r2SCAN+rVV10 in VASP run on Hf(NEtMe)4 adsorbed on bare Ta(110), molecular adsorption, coverage 0.81 nm⁻² (remark: this method missed its lab check) finished: E_slab+ads − E_slab − E_ads,free = -3.49 eV
r2SCAN+rVV10 run on bare (001) surface of C54-TiSi2, Mo atom (in Cl2MoO; bonded to O and 2 Cl, and to 2 Si and 2 Ti of the surface) of reacted MoOCl4 (split into Cl2Mo (on Si and Ti), O (on Si and Ti) and 2 × Cl (on Ti)), 0.64 nm⁻² coverage (remark: the thin slab distorts; the surface is metastable, as it has a lower form; other products may be lower) finished: longest Mo–Ti bond length to the surface = 3.05 Å, height h above the top non-H atom of the adsorbate-free slab = 1.7 Å